Computed values

* VW₂Os (space group P4₂/mmc, tetragonal): r²SCAN enthalpy of formation -0.11 eV per atom
* K₂Mg(SeO₃)₂ (space group R-3m, rhombohedral): r²SCAN+rVV10 enthalpy of formation -1.77 eV per atom
* InCr₃S₆ (space group R3, rhombohedral): r²SCAN maximum atomic magnetic moment μ_max 2.82 Bohr magnetons, saturation magnetization 0.57 T, lowest energy among non-FM spin configurations, referenced to FM 20 meV per magnetic atom
* Eu₂MgH₆ (space group P-3m1, trigonal): r²SCAN net magnetization 1.56 μB/atom